Q: What does RPBE on r2SCAN geometries give for Ga on Zr's site in ZrN in Fm-3m (rich limits set by the pure elements or spontaneous vacancies, ignoring other compounds) (remark: not checked against measurements)?
A: The solution energy of Ga under Zr-rich conditions, relative to bulk Ga is 3.91 eV and the solution energy of Ga under N-rich conditions, relative to bulk Ga is 1.94 eV.

Task: estimate the optB86b-vdW on r2SCAN geometries result for Cd_Al in tetragonal Al2Cu in #140 (remark: not checked against measurements).
Answer: solution energy of Cd relative to bulk Cd and bulk Al 0.70 eV

Q: What does PBEsol on r2SCAN geometries give for V on Ta's site in Ta4N3 in I4/mmm (vacancy-ordered rock-salt structure, the lowest of the inequivalent sites) (remark: not checked against measurements)?
A: The solution energy of V relative to bulk V and bulk Ta is 0.01 eV.

Task: estimate the RPBE on rescaled r2SCAN geometries result for one He atom captured by the Mo monovacancy in cubic Mo3Si in #223 (V_Mo-trapped He, 2 Mo/4 Si coordination, V_Mo formation counted, referenced to He(g) and pure Mo) (remark: not checked against measurements).
Answer: solution energy without ZPE correction 3.63 eV and E_sol incl. r2SCAN ZPE 3.72 eV

Q: What does r2SCAN+rVV10 give for one N2 molecule in non-crystalline Y2O3 (min.-energy site, 1 cell, d(center–nearest atom) = 1.41 Å in pristine glass, min. contact d(N···O) = 2.51 Å) (remark: not checked against measurements; a learned potential made the glass; bonds of the glass change; counted from a lower form of the glass)?
A: The dissolution energy (referenced to the free gas, negative if favorable) is 0.24 eV and the zero-point energy (ZPE) contribution to the energy of solution is 0.06 eV.

Task: estimate the RPBE on r2SCAN geometries result for a vanadium atom occupying a silicon lattice site in hexagonal Si3Ti5 in #193 (chemical-potential range limited by precipitation of the pure elements or by vacancies forming spontaneously, without other compounds as competing phases) (remark: not checked against measurements).
Answer: solution energy of V under Ti-rich conditions, relative to bulk V 0.85 eV and solution energy of V under Si-rich conditions, relative to bulk V 2.85 eV

Q: What does r2SCAN+rVV10 on rescaled r2SCAN geometries give for P_i in hexagonal NTa in #187 (lowest-energy site, kick-out configuration with P on the N site, P coordinated by 1 N and 6 Ta, host N displaced from lattice sites, P referenced to P2 gas) (remark: not checked against measurements; the small cell strains the interstitial, raising its energy)?
A: The solution energy without ZPE correction is 6.23 eV and the E_sol incl. r2SCAN ZPE is 6.30 eV.

Q: What does optB86b-vdW on r2SCAN geometries give for K_Ru in tetragonal Al3Ru2 in #139 (remark: not checked against measurements; may not be converged with the cell's size)?
A: The solution energy of K relative to bulk K and bulk Ru is 6.25 eV.